Calculated properties

1. ordered GeSe<sub>0.25</sub>S<sub>0.75</sub> (space group P-1), Ge-site Er, an ordered alloy, on the 2i site with 3 S neighbours at a mean 2.44 Å: DFT-HSE06 distance between Er and its nearest neighbor S in the +1 charge state 2.70 Å, Δr(Er) from the lattice site, q = +1 0.44 Å
2. stibnite Sb<sub>2</sub>S<sub>3</sub>, Sb-site Er, on the 4c site with 5 S neighbours at a mean 2.70 Å: DD-RSH-CAM distance between Er and its nearest neighbor S in the +2 charge state 2.69 Å, Δr(Er) from the lattice site, q = +2 0.88 Å, distance between Er and its nearest neighbor S in the 0 charge state 2.75 Å, Δr(Er) from the lattice site, q = 0 0.43 Å, distance between Er and its nearest neighbor S in the -2 charge state 2.75 Å, Δr(Er) from the lattice site, q = -2 0.42 Å